Calculated properties

Task: estimate the r²SCAN result for Sb-doped diamond (Fd-3m) with [Sb] = 5.5×10²¹ cm⁻³ (3.12 at.% on C sites) (periodic charge-neutral doping, pristine r2SCAN lattice constants, SOC not included) (remark: the same calculation in HSE06 missed its lab check).
Answer: optical effective mass (undoped host with as many electrons in rigid bands) 0.467 m_e and unscreened plasma energy (undoped host with as many electrons in rigid bands) 4.05 eV